Computed values

Within PBEsol, antifluorite Na2Se in Fm-3m (+1% biaxial strain in the (110) plane) is found to have an ε(0) of 7.3.

tetragonal Y2MnTiO6 in P4/mmm was studied in PBEsol (remark: doubtful), where its spin polarisation near the Fermi level equals -32.20 % and its largest single-site spin moment (m_max) equals 2.943 μB.

Within revPBE, Sc3InN4 in Cmmm (-1% uniaxial strain along [001]) is found to have an electron effective mass of 0.30 m0.

C14 Laves phase NbFe2 (+1% biaxial strain in the (0001) plane) was studied in WC, where its net magnetic moment μ equals 0.74 μ_B/atom.

MgGeO2 in Cmc21 was studied in rev-vdW-DF2, where its volume equals 12.0 Å^3/atom.

Within PBE+D3, LiAgO in I4/mmm is found to have a volume of 13.3 Å^3/atom.

Within PBEsol, trigonal ScGaN2 in P3m1 (+1.5% biaxial strain in the (11-20) plane) (remark: doubtful) is found to have a m_h* (harmonic average over directions) of 2.501 m0.

Within r2SCAN, Si2GeSn in P3m1 (+3% biaxial strain in the (0001) plane, other dimensions held) (remark: without LO-TO splitting) is found to have a highest phonon wavenumber at q = 0 (without LO–TO splitting) of 369 cm-1.

Within PBE+SOC, MoRh in R-3m (-1% biaxial strain in the (0001) plane) is found to have a density of electronic states g(E) within roughly 0.2 eV on either side of the Fermi level of 0.901 states/eV per atom and a mean carrier speed at the Fermi energy of 5.932 10⁵ m/s.

hexagonal MoSiC2 in P6_3mc (+1% biaxial strain in the (0001) plane) was studied in PBE, where its volume equals 11.9 Å^3/atom.

tetragonal LaVO2S in P4/mmm was studied in PET-OMat-S (machine-learned potential), where its bulk modulus B equals 125 GPa.

Within SevenNet-0 (machine-learned potential), trigonal CoPt3Al6 in P3m1 is found to have a C44 of 29.34 GPa.

Within r2SCAN, InLa in Pm-3m (on the lattice of ThLa) is found to have a mean NN distance of 3.542 angstrom and an avg. NN distance at the In site (8 neighbors) of 3.542 angstrom.

Within BLYP, monoclinic CoZnO2 in Cm (-3% biaxial strain in the (001) plane) is found to have a density of electronic states g(E) within roughly 0.4 eV on either side of the Fermi level of 0.377 states/eV per atom, a spin polarisation near the Fermi level of -94.58 %, a largest single-site spin moment (m_max) of 2.561 μB, a strain energy per atom of 9.936 meV atom⁻¹ and an average in-plane stress (tensile positive) of -4.440 GPa.

Within r2SCAN, rhombohedral Sn2CGe in R3m (+1% uniaxial strain along [1-100]) is found to have a density of electronic states g(E) within roughly 0.2 eV on either side of the Fermi level of 0.158 states/eV per atom and a mean carrier speed at the Fermi energy of 4.408 10⁵ m/s.

Within MS2, LaTaO4 in I-4m2 is found to have a computed band gap of 2.56 eV.

Within LAK, cubic double perovskite Sr2ZnMoO6 (remark: doubtful) is found to have a m_h* (harmonic average over directions) of 0.742 m0.

cubic perovskite PbSnO3 (at 5 GPa) was studied in PBEsol, where its unit-cell edge length a equals 4.034 angstrom, its mass density equals 9.460 g/cm^3, its mean NN distance equals 2.184 angstrom and its avg. NN distance at the Sn site (6 neighbors) equals 2.017 angstrom. Measurements on PbSnO3 (phase not stated) at ambient pressure find a density of 8.1 g/cm³.

CaSc2ZrO6 in R32 was studied in PBEsol, where its mass density equals 4.332 g/cm^3, its mean NN distance equals 2.029 angstrom, its unit-cell edge length a equals 5.570 angstrom, its c lattice constant equals 13.58 angstrom and its avg. NN distance at the Sc site (6 neighbors) equals 2.082 angstrom.

Within PBE, tetragonal Ni4MnCu3 in I4/mmm is found to have an E_form of 0.01 eV per atom.

Within PBE, tetragonal Mn6NiAlC2 in P4/mmm is found to have a density of electronic states g(E) within roughly 0.2 eV on either side of the Fermi level of 0.869 states/eV per atom, a spin polarisation near the Fermi level of -10.53 % and a largest single-site spin moment (m_max) of 2.457 μB.

Within PBE, Ca2Cu6P5 in I4/mmm (+1% biaxial strain in the (001) plane) is found to have a density of electronic states g(E) within roughly 0.4 eV on either side of the Fermi level of 0.207 states/eV per atom and a strain energy per atom of 0.983 meV atom⁻¹.

Within PBE, monoclinic TiTa4NbC6 in Cm (-4.5% uniaxial strain along [010]) is found to have a density of electronic states g(E) within roughly 0.4 eV on either side of the Fermi level of 0.313 states/eV per atom, a strain energy per atom of 37.81 meV atom⁻¹ and a uniaxial stress σ (positive in tension) of -24.68 GPa.

tetragonal PtAl2 in I4/mmm (-2% biaxial strain in the (001) plane) was studied in r2SCAN, where its wavenumber of the lowest-lying optical phonon at the Brillouin zone centre (negative if imaginary) equals 177.2 cm-1.

monoclinic Hf4S5TeSe2 in Cm was studied in r2SCAN, where its mass density equals 6.404 g/cm^3, its mean NN distance equals 2.598 angstrom, its unit-cell edge length a equals 12.93 angstrom, its unit-cell parameter b equals 7.517 angstrom, its c lattice constant equals 7.483 angstrom and its conventional unit-cell parameter β equals 124.2 degrees.

rhombohedral In2Al3Sb2As3 in R3m (at 2 GPa) was studied in PBEsol, where its computed band gap equals 0.00 eV.

K2SrSnCl6 in P4/mmm was studied in LDA, where its m_h* (harmonic average over directions) equals 0.206 m0.

orthorhombic ScGe2TaO6 in Amm2 was studied in r2SCAN, where its electron effective mass equals 0.57 m0.

orthorhombic SnBi2Te4 in Cmme was studied in GFN1-xTB (tight binding), where its volume equals 30.4 Å^3/atom.

A sheet of Y2CNIBr (on the lattice of La2CNIBr) was studied in PBE, where its density of electronic states g(E) within roughly 0.2 eV on either side of the Fermi level equals 0.222 states/eV per atom.

orthorhombic ZrTiSiGe in Pmm2 (-3% uniaxial strain along [100]) was studied in PBEsol, where its volume equals 16.4 Å^3/atom.

HgZnSe2 in R3m was studied in B3LYP, where its computed smallest direct gap equals 1.142 eV.